substitutional Y on the W site in amorphous Ta40W35Si25 (mean value over the sites sampled) was studied in DFT-r2SCAN (remark: a learned potential made the glass), where its net atomic charge of Y from Bader analysis equals 1.28 e, its atomic volume of Y from Bader analysis equals 13.3 Å³, its μ(Y) equals 0 μ_B and its dNN of Y equals 2.60 Å. Within DFT-r2SCAN, Y on Si's site in WSi2 (space group I4/mmm) is found to have a q_Bader(Y) of 1.39 e, an Y magnetic moment of 0 μ_B, a relaxation volume of 16.4 Å³, a minimum Y-W distance of 2.71 Å and a minimum Y-Si distance of 2.72 Å. O on F's site next to Y on Ca's site in CaF2 (space group Fm-3m) (charge 0, atom: Y with 1 O at 2.09 Å and 7 F at 2.31 to 2.46 Å, part of the defect) was studied in DFT-r2SCAN, where its ground-state partial charge on yttrium from Bader analysis equals 2.33 e. Within DFT-r2SCAN, the Al_Y–V_O pair in cubic Y2O3 (space group Ia-3, cubic) (defect charge +2, Y site with CN = 6, host d(Y–O) = 2.25–2.33 Å) is found to have a QTAIM charge of a single Y atom 4.1 Å away from the defect centre of 2.19 e and a QTAIM charge of a single Y atom 4.4 Å away from the defect centre of 2.21 e. Vacancy-mediated yttrium diffusion in V2N (space group P-31m, trigonal) (V-site substitutional–vacancy pair, vacancy also on the V site) was studied in DFT-r2SCAN, where its QTAIM charge of Y in the ground-state configuration equals 1.53 e, its magnetic moment of Y in the lowest-energy state equals 0 μ_B, its ground-state relaxation volume equals 3.0 Å³, its closest Y-N contact in the lowest-energy structure equals 2.43 Å and its closest Y-V contact in the lowest-energy structure equals 2.62 Å. Within DFT-r2SCAN, the Y_La–H_i pair in hexagonal La2O3 (space group P-3m1, trigonal) (charge -1, atom: Y with 7 O at 2.20 to 2.85 Å, part of the defect) is found to have a ground-state partial charge on yttrium from Bader analysis of 2.18 e. Within DFT-r2SCAN, an extra Y atom in amorphous LaAlO3 (charge +3, mean over cells' lowest sites) (remark: a learned potential made the glass) is found to have a net atomic charge of Y from Bader analysis of 2.20 e and a spin moment of the whole cell (N↑ − N↓) of 0.0 μ_B.